Computed values

formula  theory  d_min(P–Mo), adsorbate P to surface Mo [Å]  maximum F-P bond length within the adsorbate [Å]
PF3 adsorbate on Mo5Si3(110), Si-terminated  rev-vdW-DF2  2.35  1.59